Simulation summary

formula, case, functional, remark, result
amorphous ternary oxide containing gallium and zinc in a mole ratio of 1 to 2, "Zn atom (bonded to 4 O at 1.91 to 2.04 Å), defect-free, quenched sample 1", r²SCAN, such values missed their lab check; a learned potential made the glass, quadrupole coupling C_Q of ⁶⁷Zn 17.6 MHz; field-gradient asymmetry η 0.85
amorphous InGaZnO4, "Zn atom (bonded to 5 O; 2.91 Å from the defect) at interstitial H (charge -1; as a hydroxyl; nearest metals Ga at 2.7 Å, In at 2.8 Å, In at 2.8 Å, Zn at 2.9 Å and In at 2.9 Å)", HSE06 on r²SCAN geometries, "such values missed their lab check; a learned potential made the glass; it may ionize in a larger cell; metals trap two of the electrons, and in HSE06 such forms are almost never as stable as charge +1", quadrupole coupling C_Q of ⁶⁷Zn -25.2 MHz
amorphous ternary oxide containing gallium and zinc in a mole ratio of 1 to 1, "Zn atom (bonded to 4 O at 1.94 to 2.21 Å), defect-free, quenched sample 1", HSE06 on r²SCAN geometries, such values missed their lab check; a learned potential made the glass, quadrupole coupling C_Q of ⁶⁷Zn 29.6 MHz
amorphous In-Ga-Zn-O (In:Ga:Zn = 1:1:4), "Zn atom (bonded to 4 O at 1.92 to 2.05 Å), defect-free, quenched sample 3", r²SCAN, such values missed their lab check; a learned potential made the glass, quadrupole coupling C_Q of ⁶⁷Zn 15.7 MHz; field-gradient asymmetry η 0.80
amorphous In-Ga-Zn-O (In:Ga:Zn = 1:3:6), "Zn atom (neighbours O at 1.92, 1.98, 2.15, 2.22 and 2.30 Å; nearest metal Ga at 2.80 Å; 3.67 Å from the defect) at interstitial H (charge +1; as a hydroxyl; nearest metals Zn at 2.4 Å, Ga at 2.4 Å, Ga at 2.5 Å, Ga at 2.5 Å and Zn at 2.6 Å)", r²SCAN, such values missed their lab check; a learned potential made the glass; includes a lasting rearrangement of the glass, quadrupole coupling C_Q of ⁶⁷Zn 17.3 MHz; field-gradient asymmetry η 0.58
amorphous In-Ga-Zn oxide (In:Ga:Zn = 1:1:2), "Zn atom (bonded to 4 O; 3.21 Å from the defect) at an O vacancy holding one H (charge +1; as H on metal; the missing O was bonded to 2 Ga and 1 Zn; nearest metals Ga at 1.7 Å, Ga at 1.9 Å, Zn at 2.0 Å, In at 3.2 Å and Zn at 3.4 Å)", LAK on r²SCAN geometries, "such values missed their lab check; a learned potential made the glass; the sign means little, as η is near 1", quadrupole coupling C_Q of ⁶⁷Zn -22.0 MHz
amorphous In-Ga-Zn-O (In:Ga:Zn = 2:1:2), "Zn atom (bonded to 4 O at 1.88 to 2.13 Å), defect-free, quenched sample 1", HSE06 on r²SCAN geometries, "such values missed their lab check; a learned potential made the glass; the sign means little, as η is near 1", quadrupole coupling C_Q of ⁶⁷Zn 41.8 MHz
amorphous ternary oxide containing indium and zinc in a mole ratio of 1 to 5, "Zn atom (bonded to 5 O; to 4 O without the defect; 2.73 Å from the defect) at interstitial H (charge -1; as H on metal; nearest metals Zn at 1.7 Å, Zn at 1.9 Å, In at 2.5 Å, Zn at 2.6 Å and Zn at 2.7 Å)", LAK on r²SCAN geometries, such values missed their lab check; a learned potential made the glass; usually not the lowest form at this charge, quadrupole coupling C_Q of ⁶⁷Zn 24.1 MHz
amorphous In-Ga-Zn-O (In:Ga:Zn = 3:1:2), "Zn atom (neighbours O at 1.90, 1.93, 1.98 and 2.00 Å; nearest metal In at 2.74 Å; 3.99 Å from the defect) at interstitial H (charge +1; as a hydroxyl; nearest metals In at 2.6 Å, In at 2.6 Å, In at 2.7 Å, Ga at 2.8 Å and Ga at 2.9 Å)", r²SCAN, such values missed their lab check; a learned potential made the glass, quadrupole coupling C_Q of ⁶⁷Zn -19.9 MHz; field-gradient asymmetry η 0.30
amorphous In-Ga-Zn-O (In:Ga:Zn = 4:1:1), "Zn atom (bonded to 4 O; to 5 O without the defect; 2.38 Å from the defect) at interstitial H (charge -1; as a hydroxyl; nearest metals In at 2.3 Å, Zn at 2.4 Å, In at 2.6 Å, In at 2.7 Å and In at 3.4 Å)", LAK on r²SCAN geometries, "such values missed their lab check; a learned potential made the glass; it may ionize in a larger cell; metals trap two of the electrons, and in HSE06 such forms are almost never as stable as charge +1; includes a lasting rearrangement of the glass", quadrupole coupling C_Q of ⁶⁷Zn 29.7 MHz
amorphous In-Ga-Zn oxide (In:Ga:Zn = 1:3:2), "Zn atom (neighbours O at 1.96, 2.00 and 2.00 Å; H at 1.69 and 2.07 Å; nearest metal Ga at 2.94 Å; 1.69 Å from the defect) at an O vacancy holding two H (charge 0; as two H on metals; the missing O was bonded to 1 In, 1 Ga and 2 Zn; nearest metals Zn at 1.7 Å, Ga at 1.9 Å, Zn at 2.3 Å, In at 2.4 Å and Zn at 3.5 Å)", HSE06 on r²SCAN geometries, such values missed their lab check; a learned potential made the glass, quadrupole coupling C_Q of ⁶⁷Zn -9.6 MHz; field-gradient asymmetry η 0.67
amorphous In-Ga-Zn oxide (In:Ga:Zn = 3:1:1), "Zn atom (neighbours O at 1.88, 1.95 and 1.97 Å; H at 1.68 Å; nearest metal Zn at 2.88 Å; 1.68 Å from the defect) at an O vacancy holding one H (charge -1; as H on metal; the missing O was bonded to 3 In; nearest metals In at 1.8 Å, In at 2.0 Å, In at 2.5 Å, Zn at 2.6 Å and In at 3.6 Å)", r²SCAN, "such values missed their lab check; a learned potential made the glass; metals trap two of the electrons, and in HSE06 such forms are almost never as stable as charge +1", quadrupole coupling C_Q of ⁶⁷Zn 17.2 MHz; field-gradient asymmetry η 0.42
amorphous In-Ga-Zn-O (In:Ga:Zn = 2:1:3), "Zn atom (bonded to 4 O; to 5 O without the defect; 2.11 Å from the defect) at an O vacancy (charge +2; the missing O was bonded to 1 In, 1 Ga and 2 Zn; nearest metals Zn at 2.1 Å, Zn at 2.1 Å, In at 2.4 Å, Ga at 2.6 Å and In at 3.0 Å)", LAK on r²SCAN geometries, such values missed their lab check; a learned potential made the glass, quadrupole coupling C_Q of ⁶⁷Zn -25.9 MHz
amorphous In-Ga-Zn-O (In:Ga:Zn = 2:1:1), "Zn atom (bonded to 4 O at 1.94 to 2.05 Å), defect-free, quenched sample 4", HSE06 on r²SCAN geometries, such values missed their lab check; a learned potential made the glass, quadrupole coupling C_Q of ⁶⁷Zn 25.1 MHz
amorphous In-Ga-Zn-O (In:Ga:Zn = 3:2:1), "Zn atom (bonded to 4 O; 3.84 Å from the defect) at an O vacancy holding one H (charge +1; as H on metal; the missing O was bonded to 2 In and 2 Ga; nearest metals Ga at 2.1 Å, In at 2.2 Å, In at 2.2 Å, Ga at 2.4 Å and In at 3.5 Å)", r²SCAN, such values missed their lab check; a learned potential made the glass, quadrupole coupling C_Q of ⁶⁷Zn 18.3 MHz; field-gradient asymmetry η 0.53
amorphous ternary oxide containing indium and zinc in a mole ratio of 1 to 2, "Zn atom (bonded to 4 O at 1.91 to 1.98 Å), defect-free, quenched sample 1", r²SCAN, such values missed their lab check; a learned potential made the glass, quadrupole coupling C_Q of ⁶⁷Zn 13.3 MHz; field-gradient asymmetry η 0.30